crystal, symmetry, case, method, remark, result
ZnCdSeTe(11-20), "R3m, rhombohedral", 4.3 Å film, HSE06@PBE, -, valence band maximum below the vacuum level 6.11 eV
ZrS2(001), "P2_1/c, monoclinic", 15.6 Å film, r²SCAN, doubtful: it includes the strain energy of another functional's geometry, E_surf 0.94 J/m2
CsKPdBr4, Pmmm, -, B3LYP, -, computed E_LUMO − E_HOMO 3.070 eV
PtMn3(0001), "P6_3/mmc, hexagonal", 5.9 Å film, r²SCAN, doubtful, electron work function 5.29 eV
Co(111), "Fm-3m, cubic", 6.0 Å film, PBEsol, -, DOS within ~0.2 eV of EF 1.296 states/eV per atom; spin polarisation near the Fermi level -77.47 %; largest on-site spin moment 1.678 μB
ordered Ta0.8Nb0.2C, -, "(100) slab, about 9 Å thick ({211} on the underlying cubic axes), with Hf for the outermost Ta", PBE, -, electron work function 3.71 eV
NiPdGeSi, "Pmn2_1, orthorhombic", -, MACE-MPA-0 (machine-learned potential), -, formation energy per atom -0.41 eV/atom
In2GaAl2P5, Cm, "Sb substituting for P (site 3 of 5), 1 in 15", PBEsol, -, substitution energy 0.72 eV